First-principles data

compound  functional  remark  result
Cmcm CaAg(001) on Cmc21 Bi2SiO5(100)  r2SCAN+rVV10 with HSE06 band edges  this method failed a lab check: a barrier's change between two metals on one substrate  Φ_Bn 0.50 eV
ThN(111) [Fm-3m] contact to PbSe(100) [Fm-3m]  r2SCAN+rVV10 with HSE06 band edges  this method failed a lab check: a barrier's change between two metals on one substrate  Φ_Bn -0.02 eV; Φ_Bp 0.18 eV
Sb(0001) [R-3m] contact to PbS(111) [Fm-3m]  r2SCAN+rVV10 with HSE06 band edges  this method failed a lab check: a barrier's change between two metals on one substrate  Φ_Bn -0.01 eV
W2C(010) [Pbcn] contact to ErAuSn(110) [F-43m]  r2SCAN+rVV10 with HSE06 band edges  this method failed a lab check: a barrier's change between two metals on one substrate; 4f levels left out  Φ_Bn 0.12 eV; Φ_Bp -0.10 eV
Al–AlGaSb2(001) interface  r2SCAN with HSE06 band edges  this method failed a lab check: a barrier's change between two contacts on one III–V crystal; this method failed a lab check: a barrier's change between two nitrides or other such compounds on Si or Ge  Φ_Bn 0.54 eV; Φ_Bp 0.31 eV
Zn–InAs(001) interface  r2SCAN with HSE06 band edges  this method failed a lab check: a barrier's change between two contacts on one III–V crystal; this method failed a lab check: a barrier's change between two nitrides or other such compounds on Si or Ge  Φ_Bn -0.40 eV; Φ_Bp 0.65 eV
monolayer Bi2Se3 on Cr(110)  r2SCAN+rVV10 with HSE06 band edges  the sheet didn't stay whole; this method failed a lab check: a barrier's change between two contacts, against spectra  Φ_Bn -0.70 eV
W on AlSb(001)  r2SCAN with HSE06 band edges  this method failed a lab check: a barrier's change between two contacts on one III–V crystal; this method failed a lab check: a barrier's change between two nitrides or other such compounds on Si or Ge  Φ_Bn 0.89 eV; Φ_Bp 0.68 eV
monolayer PbI2 in contact with Bi(01-12)  r2SCAN+rVV10 with HSE06 band edges  this method failed a lab check: a barrier's change between two contacts, against spectra  Φ_Bn -0.194 eV
NbSb2(001) [C2/m] contact to Bi2SiO5(100) [Cmc2_1]  r2SCAN+rVV10 with HSE06 band edges  this method failed a lab check: a barrier's change between two metals on one substrate  Φ_Bn 0.85 eV
RhSi–CdZnTe2(001) interface  r2SCAN with HSE06 band edges  this method failed a lab check: a barrier's change between two contacts on one III–V crystal; this method failed a lab check: a barrier's change between two nitrides or other such compounds on Si or Ge  Φ_Bn 0.41 eV; Φ_Bp 1.07 eV
YPt3(110) [Pm-3m] contact to InSb(110) [F-43m]  r2SCAN+rVV10 with HSE06 band edges  this method failed a lab check: a barrier's change between two metals on one substrate  Φ_Bn -0.05 eV; Φ_Bp 0.11 eV